Simulation summary

A C atom (bonded to O and 2 Co; one of 2 alike) of intact adsorbed Co2(CO)8 on clean Cu(111) (coverage 1.14 per nm²) was studied in r²SCAN ΔSCF on r²SCAN+rVV10 geometries (remark: not checked against measurements; at best metastable, as a reacted form is lower), where its EB(C 1s) + φ(adsorbate-free surface) − EB(C 1s of gaseous Co₂(CO)₈, site bonded to O and 2 Co) equals -2.53 eV, its initial-state part of the C 1s shift (relative to C bonded to O and 2 Co in gaseous Co2(CO)8, after adding the adsorbate-free surface's work function) equals -0.04 eV and its final-state (screening) part of the C 1s shift (relative to C bonded to O and 2 Co in gaseous Co2(CO)8, after adding the adsorbate-free surface's work function) equals -2.49 eV. The complex formed by a germanium substitutional and the carbon self-interstitial in cubic diamond (C) (charge -1, spin 1/2, about Cs symmetry, nucleus: C with 3 C at 1.33 to 1.44 Å and 1 Ge at 2.08 Å, part of the defect, 1.33 Å from the atom with the most spin) was studied in PBEsol on HSE06 geometries, where its A_iso(¹³C) equals -19.5 MHz, its ¹³C anisotropic hyperfine parameter b (A∥ = a + 2b) equals -2.36 MHz and its Voronoi spin population of the atom equals 0.008 electrons.